θ-Al2O3 (C2/m), Hf migration by the vacancy mechanism, path: the lowest for long-range travel along one line, on Al's site, paired with a vacancy of Al, charge -2 / DFT (r2SCAN) (remark: a rival form or path lies close; not checked against measurements) / migration barrier at a hydrostatic volumetric strain of -1.5% 2.542 eV / migration barrier at a hydrostatic volumetric strain of +1.5% 2.543 eV / migration energy at -2% biaxial strain in the (001) plane 2.392 eV / migration energy at +2% biaxial strain in the (001) plane 2.610 eV / diffusion barrier under uniaxial [100] loading, strain -1% 2.539 eV / diffusion barrier under uniaxial [100] loading, strain +1% 2.550 eV